InAl₂As₃ (No. 31), (010) facet, 12.4 Å thin film | DFT-PBEsol | electron affinity (EA): 4.2 eV
SrCuGa₆ (No. 123), v_Ga× (next to 5 Ga), 32-site supercell | DFT (r2SCAN) | density of states N(E) averaged over approximately EF ± 0.4 eV: 0.274 states/eV per atom